r2SCAN+rVV10 gives UBa$_{2}$Se$_{2}$S$_{2}$ (space group I4/mmm, No. 139) a Bader partial charge averaged over Ba sites of 1.52 e, a Bader partial charge averaged over U sites of 2.00 e, a Bader partial charge averaged over Se sites of -1.29 e and a Bader partial charge averaged over S sites of -1.23 e. r²SCAN gives AgInSe$_{2}$O$_{6}$ (space group Pnma, No. 62) an effective mass of electrons of 0.85 m0. r²SCAN gives Y4Ru2Rh (space group R-3m) a reflectivity at 450 nm of 43 %, a reflectivity at 550 nm of 50 %, a reflectivity at 633 nm of 56 % and a reflectivity at 650 nm of 57 %. r²SCAN gives Ir$_{2}$NbTaLa (space group I$\bar{4}$m2, No. 119) a calculated electronic band gap of 0.0 eV.